{"formula": "surface dissociation step CO2* + * → CO* + O* on Hf/N-terminated HfN(100)", "xc": "harmonic transition-state theory on r²SCAN+rVV10//rev-vdW-DF2", "remark": "the same calculation in rev-vdW-DF2 missed its lab check on barriers", "log10 of the forward rate constant in s⁻¹ (200 °C)": 9.2, "log10 of the forward rate constant in s⁻¹ (300 °C)": 10.0, "log10 of the forward rate constant in s⁻¹ (400 °C)": 10.6, "log10 of the backward rate constant in s⁻¹ (300 °C, per site at unit coverages)": 9.7, "log10 of the reaction probability per collision from the gas (300 °C)": 0.0}
{"formula": "InGaZnO4 (R3m) with Re on 11.1% of the Zn sites (1.4×10²¹ cm⁻³)", "case": "crystal with Ga and Zn in separate layers, periodic array of neutral dopants, at the undoped r2SCAN lattice, site symmetry 1, no spin-orbit coupling", "xc": "TASK on r²SCAN geometries", "remark": "not checked against measurements; another form is close in energy, and other methods may prefer it", "calculated mean energy of the second-lowest majority-spin Re d level in the gap (above the valence band edge) [eV]": 1.27, "calculated bottom of the second-lowest majority-spin Re d level in the gap (above the valence band edge) [eV]": 1.26, "calculated top of the second-lowest majority-spin Re d level in the gap (above the valence band edge) [eV]": 1.29, "filling of the second-lowest majority-spin Re d level in the gap [%]": 100, "share on Re of the second-lowest majority-spin Re d level in the gap [%]": 65}
{"formula": "aqueous cleavage of the In-O bond of In(OH)2(H2O)-OZn(OH)(H2O)2 (a cluster model of an oxide of In, Ga, Zn or Sn, such as IGZO or ITO) by water", "case": "3 further explicit waters, in pure water, hydrolysis", "xc": "B3LYP-D4/C-PCM", "remark": "this method missed its lab check; the metal has fewer neighbors than in many solids, so may react far more easily than its film; the metal may hold too few waters; ωB97M-V's barriers on metals are below measured ones; forms with a further bridge, which can be much lower, were left out", "Gibbs energy rise at 25 °C (between the two points that set ωB97M-V's barrier) [kJ/mol]": 43.3}
{"formula": "CdMg3Te4", "sg": "P-43m", "case": "Ni_Cd center, an ordered alloy", "xc": "r²SCAN+rVV10 with HSE06 band edges", "remark": "this method missed its lab check", "highest stable charge [e]": 1, "lowest stable charge [e]": -1}
{"formula": "AlN", "case": "Zr_Al-B_Al, charge -1, spin 1, about Cs symmetry, nucleus: Al with 4 N at 1.90 to 1.91 Å, 2.97 Å from the atom with the most spin, mean of 2 alike", "xc": "PBEsol on HSE06 geometries", "remark": "sensitive to the k-mesh", "quadrupole coupling eQVzz/h of ²⁷Al [MHz]": 3.78, "net spin on the atom (in its Voronoi cell) [electrons]": 0.106}
{"formula": "HfZrO4", "sg": "Pc", "case": "C on O's site next to Y on Hf's site, polar orthorhombic phase, Hf and Zr in alternate (001) planes, charge 0, spin 1/2, on the O site with 2 Hf and 2 Zr at a mean 2.19 Å, about C1 symmetry, nucleus: Zr with 7 O at 1.99 to 2.28 Å, 4.54 Å from the atom with the most spin", "xc": "DD-PBE0 on HSE06 geometries", "remark": "this charge is never the stable one; the sign means little, as η is near 1", "quadrupole coupling eQVzz/h of ⁹¹Zr [MHz]": -30.3}
{"formula": "amorphous HfO2 with 6.7 OH per nm², then modified (OH replaced by Cl: 1.7 per nm²)", "case": "recoil ejection of HfCl from the surface, kick along the outward normal to the group HfCl as a whole with ligands that it shared with its neighbours, which has 6 Hf-O and 1 Cl-Hf bonds to the surface and whose Hf lies 3.57 Å below the highest atom, 1.19 nm² cell at 0 K", "xc": "DFT (r2SCAN)", "remark": "a learned potential made the glass", "mean Bader charge of the O bonded to it (before the kick) [e]": -1.31}
{"formula": "amorphous Ta39Al14N47 with one added Ag atom", "case": "relaxed from the largest voids, mean over sites", "xc": "PBEsol on r²SCAN geometries", "remark": "not checked against measurements; a learned potential made the glass", "solution energy (against bulk Ag) [eV]": 2.14}
{"formula": "Ni(CH3N(CH3)CH2CHN(CH3)CH3)* on Al-terminated NiAl(100)", "xc": "optB88-vdW//rev-vdW-DF2", "remark": "the same calculation in rev-vdW-DF2 missed its lab check", "formation energy (against Ni(s), CH4(g), NH3(g) and H2(g)) [eV]": 3.44}
{"formula": "amorphous oxide with a metal composition of In:Ga:Zn = 5:1:6", "case": "O atom (bonded to 2 In and 2 Zn; 2.38 Å from the defect) at interstitial H (charge -1; as H on metal; nearest metals Zn at 1.6 Å, Zn at 1.9 Å, In at 2.0 Å, Zn at 2.2 Å and In at 3.4 Å)", "xc": "HSE06 on r²SCAN geometries", "remark": "such values missed their lab check; a learned potential made the glass; usually not the lowest form at this charge", "quadrupole coupling C_Q of ¹⁷O [MHz]": -3.00}
{"formula": "gas-phase ligand exchange Ta((CH3)3CN)(N(CH3)2)3 + AlH(CH3)2 → TaH((CH3)3CN)(N(CH3)2)2 + Al(N(CH3)2)(CH3)2", "xc": "ωB97M-V//ωB97X-D3(BJ)", "remark": "not checked against measurements", "reaction enthalpy at 298 K [kJ/mol]": -7.1, "Gibbs energy of reaction at 100 °C and 1 bar [kJ/mol]": -12.9, "Gibbs energy of reaction at 200 °C and 1 bar [kJ/mol]": -14.8, "Gibbs energy of reaction at 300 °C and 1 bar [kJ/mol]": -16.7, "Gibbs energy of reaction at 400 °C and 1 bar [kJ/mol]": -18.7}
{"formula": "otherwise clean Si0.5Ge0.5(001)(2×1) of an unrelaxed epilayer lattice-locked to silicon, −2.0% biaxial strain", "case": "reaction BCl* → B* + Cl* (decomposition of an adsorbed fragment; the group's Cl moves to a surface Ge atom that is bonded to its site) bridging neighbouring atoms of two dimers in one row (Si and Si), 2.36 nm² cell", "xc": "HSE06-D3(BJ)//r²SCAN+rVV10", "remark": "not checked against measurements; one random arrangement of the alloy; the reference surface relaxed to a lower form", "reaction energy (to the product, at the best site found) [eV]": 0.46}
{"formula": "a-Al2O3/a-InGaZnO4 stack", "case": "Al atom (bonded to 5 O at 1.72 to 1.95 Å; 2.5 Å from the defect's centre; 3.3 Å into the amorphous Al2O3 from the interface) at an O vacancy with added S (charge +4; 5.3 Å into the amorphous Al2O3 from the interface) in a stack", "xc": "r²SCAN ΔSCF on HSE06 geometries", "remark": "atoms' shifts narrowly missed their lab check; one small model of the interface; includes a wider rearrangement of the stack; atoms move off their sites; the frozen core made Al's shifts 12% off in test molecules", "core-level Al 2p binding-energy shift (relative to the same atom without the defect) [eV]": 1.98}
{"formula": "HCHO(a) → CH2(a) + O(a) on Ru(0001) precovered with 2.9 trimethylenemethane/nm²", "case": "1.02 nm² cell, tmm: trimethylenemethane", "xc": "RPBE//rev-vdW-DF2", "reverse activation barrier from the separately adsorbed products [eV]": 1.90, "energy of the transition state less that on the clean surface, both relative to the gas [eV]": 1.07}
{"formula": "cubic SrTiO3", "sg": "Pm-3m", "case": "Ir on Sr's site", "xc": "DFT (r2SCAN)", "distance from the Ir atom to its nearest neighbour, O (charge +5) [Å]": 1.71, "displacement of the Ir atom from the lattice site (charge +5) [Å]": 0.93, "distance from the Ir atom to its nearest neighbour, O (charge +3) [Å]": 1.94, "displacement of the Ir atom from the lattice site (charge +3) [Å]": 0.98, "distance from the Ir atom to its nearest neighbour, O (charge +2) [Å]": 1.94, "displacement of the Ir atom from the lattice site (charge +2) [Å]": 1.04}
{"formula": "amorphous In-Ga-Zn oxide (In:Ga:Zn = 3:2:1)", "case": "Ga atom (neighbours O at 1.84, 1.84 and 1.88 Å; H at 1.65 Å; nearest metal In at 3.18 Å; 1.65 Å from the defect) at an O vacancy holding two H (charge 0; as two H on metals; the missing O was bonded to 2 In, 1 Ga and 1 Zn; nearest metals Zn at 1.7 Å, Ga at 2.0 Å, In at 2.8 Å, In at 2.8 Å and In at 3.2 Å)", "xc": "DFT (r2SCAN)", "remark": "not checked against measurements; a learned potential made the glass; includes a lasting rearrangement of the glass; with the core hole its sign may differ", "initial-state Ga 1s binding-energy shift (relative to its element's mean in the defect-free film) [eV]": 0.22, "initial-state Ga 1s binding-energy shift (relative to the same atom without the defect) [eV]": 0.21}